We ran HSE06+D3 on C17H22B10 (P-1) (0.5 GPa) and found that its CBM effective mass is 4.50 m_e.
We ran r2SCAN on VSn2 (Fddd) and found that its density of states within about 0.4 eV of the Fermi energy is 0.641 states/eV per atom.